GGA-PBEsol gives Y4SeO3F4 [I4mm] (remark: doubtful: the cell and its end members may not have kept one structure) an excess enthalpy over a mechanical mixture of P4/nmm YOF and P4/nmm YSeF of 224.3 meV/atom.

GGA-PBEsol gives Y2SeOF2 [P4mm] (remark: doubtful: the cell and its end members may not have kept one structure) an excess enthalpy over a mechanical mixture of P4/nmm YOF and P4/nmm YSeF of 280.2 meV/atom.